In substituting for Sn in Na10SrSn12 (I-43m) (1 in 24) was studied in PET-MAD-S 1.6 (machine-learned potential), where its substitution energy equals 0.31 eV. Se substituting for N in δ-WN (P-6m2) (1 in 18) was studied in r2SCAN, where its substitution energy equals 4.24 eV. Within SevenNet-l3i5 (machine-learned potential), a Mn atom occupying a Co lattice site (Mn_Co) (site 2 of 4) in Co4Si5 (P2_1/m) (1 in 16) is found to have a substitution energy of 0.37 eV. Within PET-OMAD-S (machine-learned potential), a Ta atom occupying a Nb lattice site (Ta_Nb) in NbMo7 (R-3m) (1 in 4) is found to have a substitution energy of -0.10 eV. Within PET-MAD-S 1.6 (machine-learned potential), La substituting for Ca in Ca2ScRh7P3 (I-4m2) (1 in 4) is found to have a substitution energy of -0.86 eV. Within r2SCAN, Ru substituting for Al in NiAl2O4 (I41/amd) (1 in 8) (remark: doubtful: the reference from which the result counts may be unsound) is found to have a substitution energy of 4.74 eV. Within r²SCAN+rVV10, an As atom occupying a Se lattice site (As_Se) (site 1 of 3) in W2SSe3 (Pmm2) (1 in 12) (remark: doubtful: it includes the strain energy of another functional's geometry) is found to have a substitution energy of 1.67 eV. Within HSE06, a F atom occupying an O lattice site (F_O) (site 2 of 6) in SrLa3Ti4O12 (Pmm2) (1 in 24) is found to have a substitution energy of 1.23 eV. Within PET-OMat-S (machine-learned potential), a Li atom occupying a Si lattice site (Li_Si) in Heusler Co2FeSi (1 in 8) is found to have a substitution energy of 0.98 eV. Cl substituting for Se (site 2 of 6) in HfZrTaSe6 (P3m1) (1 in 24) was studied in rVV10, where its substitution energy equals -0.67 eV. Pd substituting for Au in Au12Ge (Im-3) (1 in 24) was studied in HSE06, where its substitution energy equals -0.61 eV. La substituting for Ba in Ba2Pt4Ga3Sb (C222) (1 in 6) was studied in SevenNet-0 (machine-learned potential), where its substitution energy equals -0.81 eV.